CHCCHC adsorbed on Co(0001) by rev-vdW-DF2 -> shortest C–Co bond length between adsorbate and surface 1.85 angstrom, maximum C–C bond distance in the adsorbate 1.44 angstrom, intramolecular C–H bond length of the adsorbed species 1.10 angstrom